compound, space group, case, theory, remark, result
amorphous In-Ga-Zn oxide (In:Ga:Zn = 2:1:2), -, "In atom (bonded to 6 O at 2.12 to 2.37 Å), defect-free, quenched sample 4", HSE06 on r²SCAN geometries, "such values missed their lab check, which had only other elements; a learned potential made the glass", ¹¹⁵In C_Q 267 MHz
reaction AlH2(N(CH3)3)* → AlH2* + N(CH3)3* on Al-terminated θ-CuAl2(001), -, -, r²SCAN+rVV10//rev-vdW-DF2, this method puts whole depositions too far uphill, reaction energy with each species adsorbed separately 0.12 eV
CaTiO3 in the perovskite structure with 1 H_i and 1 Ti-site Ga per 8 f.u., -, "lowest-energy config. found, stress = 0, SG P1, pseudocubic a ≤ b ≤ c", GGA-PBEsol, "the same calculation in r2SCAN+rVV10 missed its lab check; the cell is polar, so this may be a frozen ferroelectric's response", soft-mode frequency (E ∥ a) 103 cm^-1; soft-mode frequency (E ∥ b) 75 cm^-1; ω_soft (E ∥ c) 57 cm^-1; relative contribution of the soft mode to the lattice dielectric constant along a 0.27; soft-mode fraction of the ionic dielectric constant along b 0.32; c-axis soft-mode contribution normalized to the c-axis ionic dielectric constant 0.67
pristine surface of amorphous InGaZnO4, -, "C atom (bonded to 2 H, O and C) of intact adsorbed EtOH, coverage = 0.86/nm2", r²SCAN+rVV10, "one small patch, and a learned potential made the glass", carbon–hydrogen bond length 1.09 Å; carbon–oxygen bond length 1.45 Å; C-C bond distance 1.51 Å; z coordinate relative to the highest non-hydrogen atom of the slab without adsorbate 1.4 Å
S substituting for Al at the coincidence interface of Al3Sc(111) with N-terminated WC-type TaN(0001), -, "one solute atom per 0.87 nm², matched at 1:4 surface cells, rotated by 0°, TaN strained by -1.6% and -1.6%", RPBE, "not checked against measurements; an idealized interface, with no sites tried inside the TaN", "solute binding energy at the most stable site relative to a substitutional site in bulk Al3Sc, negative if bound -0.61 eV"
appearance of F⁺ from gaseous SnOF under electron impact (co-products: SnO + 2 e⁻), -, -, PBE0-D3(BJ)//ωB97X-D3(BJ), not checked against measurements, minimum energy thermochemically required for the reaction at 0 K 20.51 eV
Cl substituting for Ni at the Σ5 (210)[001] symmetric tilt grain boundary in CsCl-type NiAl, -, one solute atom per 0.73 nm², RPBE, "not checked against measurements; a lower, rearranged form isn't counted", "change in Griffith work of interfacial separation per solute atom (Rice-Wang, negative if embrittling), solute kept at the site where cleavage finds it -3.74 eV"
amorphous SiC:H with a hydrogen content of 42 at.% (simulation cell Si40C44H60), -, "reaction Si-CH3 + H2 → Si-H + CH4 of one molecule with one Si-CH3 bond, minimum over the sampled bonds of this type", r²SCAN+rVV10, "barely checked against measurements; the glass is a bond-switching model; probably about 0.2 eV too low, to judge by coupled cluster on molecules", reaction barrier measured from the free molecule and the empty glass 2.58 eV
Mo(110) slab with a p(2×1) array of O adatoms in threefold-coordinated hollows (½ monolayer), -, "surface Mo atom (bonded to O, H and 10 Mo; 1.2 Å below the adsorbate-free surface's top heavy atom; one of 2 alike) beside reacted SiH3(NMe2) (split into C2H8NSi (on Mo and O) and H (on Mo)), coverage = 0.89/nm2", r²SCAN ΔSCF on r²SCAN+rVV10 geometries, "its lab check passed, but had no case like this; other products may be lower", "binding energy Eb of the molybdenum 3d5/2 level with respect to the Fermi energy after calibration to one experimental line 228.03 eV; binding energy offset of the molybdenum 3d5/2 photoemission peak from the substrate's own peak 0.13 eV; initial-state contribution to the Mo 3d5/2 core-level shift relative to the substrate peak 0.25 eV; Mo 3d5/2 XPS shift due to final-state effects, measured from the substrate's own peak -0.12 eV"
second transition state in the aqueous oxidation of the Si-Ge bond of Si(SiH3)2(OH)-GeH3 (a cluster model of SiGe) by H2O2, -, "3 further explicit waters, etchant at 1 mol/L, multistep oxidation; at this point: H transfer", ωB97M-V/SMD//B3LYP-D4, -, Wiberg bond index (WBI) for the Si-Ge bond to the departing group 0.70; IAO charge on the central Si atom 0.75 e; leaving Ge atom charge (IAO) -0.03 e
the gas-phase reaction Hf(CH3O)3Cp + cyclo[CH2SiH2CH2SiH2] → Hf(CH2SiH2CH2SiH2OCH3)(CH3O)2Cp, -, second reactant: a molecular model of a carbosilane ring of two Si; surface modeled: a low-k organosilicate, ωB97M-V//ωB97X-D3(BJ), "not checked against measurements; the new group bends back onto the metal, which a surface may not allow; the bond is only partly broken in the product", ΔH_rxn at 298 K -67.9 kJ/mol; molar Gibbs energy change on reaction at 100 °C and a pressure of 1 bar 23.4 kJ/mol; molar Gibbs energy change on reaction at 200 °C and a pressure of 1 bar 45.9 kJ/mol; molar Gibbs energy change on reaction at 300 °C and a pressure of 1 bar 68.0 kJ/mol; molar Gibbs energy change on reaction at 400 °C and a pressure of 1 bar 89.6 kJ/mol
NEt3 adsorbed on amorphous HfO2 with 6.7 OH per nm², -, "coverage 0.84 per nm², intact", r²SCAN+rVV10, "one small patch, and a learned potential made the glass", shortest N-Hf bond length between adsorbate and surface 2.78 Å; largest adsorption-induced change in C-N bond length 0.027 Å; largest adsorption-induced change in C-H bond length -0.018 Å
trigonal Te, P3121, F on Te's site, r²SCAN+rVV10, -, "shortest F–Te bond length, q = +1 2.00 Å; displacement of F from the lattice site in charge state +1 1.11 Å; shortest F–Te bond length, q = 0 2.00 Å; displacement of F from the lattice site in charge state 0 1.08 Å; shortest F–Te bond length, q = -1 2.00 Å; displacement of F from the lattice site in charge state -1 1.13 Å"
Ne + Ge system (two neutral atoms in free space), -, "positive sign corresponds to δ+ on Ge, lowest electronic state obtained", scalar-relativistic r²SCAN, -, dipole moment at a separation of 0.15 Å -6.27 D; dipole moment at a separation of 0.2 Å -5.79 D; dipole moment at a separation of 0.25 Å -4.03 D; dipole moment at a separation of 0.3 Å -2.86 D; dipole moment at a separation of 0.35 Å -1.82 D; dipole moment at a separation of 0.4 Å -0.32 D
a-InGaZnO (In:Ga:Zn = 4:1:1), -, "In atom (bonded to 5 O; 2.14 Å from the defect) at an O vacancy holding one H (charge -1; as H on metal; the missing O was bonded to 2 In and 1 Ga; nearest metals In at 1.7 Å, In at 1.8 Å, In at 2.1 Å, In at 3.0 Å and In at 3.6 Å)", LAK on r²SCAN geometries, "such values missed their lab check, which had only other elements; a learned potential made the glass; it may ionize in a larger cell; metals trap two of the electrons, and in HSE06 such forms are almost never as stable as charge +1", ¹¹⁵In C_Q -197 MHz
beta-Ga2O3, -, Ni(i) defect, HSE06 hybrid DFT, a lower state may be missing; less sure for a partly filled d or f shell; a charge may not be stable; the carriers may be the host's own; the host's gap may be too narrow; this method missed its lab check, (+3/+4) level relative to the valence band maximum 0.33 eV; (+3/+4) level's depth below the conduction band minimum 3.90 eV
clean (0001) facet of Ru, -, "reaction MoCl5 → MoCl5* (between the inhibitors) at a full inhibitor layer of acetylacetone (enol) (bound by Hacac → C5H7O2* + ½ H2; 2.5 per nm²), 1.57 nm² surface unit cell, gas-phase pressure of 10 Pa", transition-state theory on rev-vdW-DF2//r²SCAN+rVV10, "not checked against measurements; from a constrained structure, not a true saddle; the adsorbed precursor is ionized, so this holds only at about one per cell; the inhibitors move aside, over an unknown barrier; the top may be a constrained point on the way into the layer; with estimated vibrations", "log10 of the first-order rate constant for reaction of the adsorbed species, in s⁻¹, at 400 °C 6.8"
one N2 molecule on free-standing graphene with a six-atom hole (one ring) whose 6 rim atoms are replaced by O, -, -, HSE06-D3(BJ) on r²SCAN+rVV10 geometries, r2SCAN+rVV10 missed its lab check on the few such cases measured, physisorption energy E_phys (negative if exothermic) -0.134 eV
wurtzite AlN co-doped with Li (16.7% of cation sites) and Ta (16.7% of cation sites), -, "no applied stress, one SQS realization with cell contents Al32Li8Ta8N48", r²SCAN+rVV10, -, longitudinal sound velocity v33^D 6.93 km s⁻¹
reaction BiF3(g) + e⁻ → BiF2⁺(g) + F(g) + 2e⁻, -, -, B2GP-PLYP-D3(BJ)//ωB97X-D3(BJ), not checked against measurements, minimum energy thermochemically required for the reaction at 0 K 13.06 eV
oP10-CrB4, -, "r²SCAN meta-GGA geometry, axes labelled b, a, c from longest to shortest", LAK, -, "ρ₀λ product along a (constant mean free path approximation) 30.9 ×10⁻¹⁶ Ω m²; product of bulk resistivity and electron mean free path for current along b, with constant mean free path 38.1 ×10⁻¹⁶ Ω m²; ρ₀λ product along c (constant mean free path approximation) 112 ×10⁻¹⁶ Ω m²; ρ·λ (constant-MFP model, with ρ taken as 3/Tr σ) 44.4 ×10⁻¹⁶ Ω m²"
gas-phase reaction Mg(NEtMe)2 + NH3 → Mg(NH2)(NEtMe) + HNEtMe, -, -, PBE0-D3(BJ), -, absolute value of the TS imaginary frequency 1225 cm^-1; d(N-H) of the breaking bond in the transition state 1.277 Å; d(Mg-N) of the breaking bond in the transition state 2.062 Å; TS N-H bond distance (bond being made) 1.358 Å; TS Mg-N bond distance (bond being made) 2.065 Å
a-InGaZnO (In:Ga:Zn = 1:3:2), -, "O atom (bonded to 2 Ga and 1 Zn; 2.78 Å from the defect) at an O vacancy holding one H (charge +1; as H on metal; the missing O was bonded to 1 In and 2 Ga; nearest metals Ga at 1.8 Å, In at 2.1 Å, Ga at 2.8 Å, Ga at 3.2 Å and Ga at 3.2 Å)", r2SCAN meta-GGA, such values missed their lab check; a learned potential made the glass, ¹⁷O C_Q 5.29 MHz; quadrupolar asymmetry parameter ηQ 0.28
rhombohedral BaTiO3, -, "B(Ti) defect, using elemental reference phases for the atomic chemical potentials", HSE06 hybrid DFT, a hybrid suits this metal reservoir poorly; not checked against measurements, defect formation energy with EF halfway between the VBM and CBM 4.31 eV; equilibrium charge state for a mid-gap Fermi level -1 e; formation energy at the VBM for charge state -1 6.45 eV